Simulation summary

r2SCAN molecular dynamics gives one impact of a neutral 25 eV Kr atom on F-passivated 2×1 Si(100) surface with each dimer atom capped by a single F (incident at 0° to the surface normal, trajectory 1.31 Å and 0.63 Å from two Si atoms at 2.5 Å and 3.9 Å below the top respectively, 0 K slab, depth zero at the host's highest atom and increasing inward) (remark: one trajectory, not a mean) a kinetic energy of the projectile at t = 54.2 fs of 21.13 eV, a kinetic energy of the projectile at t = 63.8 fs of 18.05 eV, a kinetic energy of the projectile at t = 76.8 fs of 12.25 eV, a kinetic energy of the projectile at t = 105.2 fs of 4.33 eV, a kinetic energy of the projectile at t = 258.2 fs of 0.17 eV and a kinetic energy of the projectile at t = 468.2 fs of 0.44 eV.
r2SCAN+rVV10 predicts that the band of the Si-C stretch of CH3 bonded to Si (mixed with the rock of CH3 bonded to Si; 2 modes per cell) at the reacting site after the step O-H* + SiMe3(NMe2) → O-SiMe3* + HNMe2 on 4H-SiC(0001) with one Si–OH bond at every outermost Si atom (simulation cell of 1.0 nm²) (remark: an idealized termination; the product may have lower forms) has a portion of the band attributable to the stated motion of 56 %.